Calculated properties

Tl PKA in AlAs (ε = −2%) by VASP (LDA) → Ed 12.8 eV, activation energy for return 0.274 eV
TlI [Cmcm] by HSE06 → theoretical lowest direct bandgap 2.62 eV; vs measured: band gap 2.8 eV
Pt₂LuBa (010) surface [Pmn2₁, No. 31] by r2SCAN → work function Φ 1.8 eV
ZnNaRbO₂ [C2/c, No. 15], interstitial hydrogen by the study of a defect in DD-RSH-CAM (on r²SCAN's structures) → defect acceptor ionization energy EA − EV from DD-RSH-CAM 4.56 eV, distance of the deepest charge transition level from the closer band edge, calculated with DD-RSH-CAM 0.86 eV, DD-RSH-CAM donor level of Hi below the conduction band minimum 0.86 eV
RhLa (210) surface [Fm3̄m, No. 225] by PBE (remark: perhaps lowered by a distortion) → γ_surf 0.8 J/m2
Li₃NaSe₂ [P4̄m2, No. 115] by HSE06 → theoretical energy band gap 3.9 eV
AuLa (112) surface [Cmcm, No. 63] by r2SCAN → work function Φ 2.9 eV
TiMgO₂ [P6₃/mmc, No. 194] by r2SCAN → theoretical energy band gap 1.2 eV